- Mo substituting for Al at the Σ3 (111)[1-10] symmetric tilt grain boundary in RuAl with the CsCl structure, substitutional at the most compressed Al site, one solute per 0.62 nm²: r²SCAN (remark: not checked against measurements) segregation energy from a substitutional site in bulk RuAl (negative if bound) 0.51 eV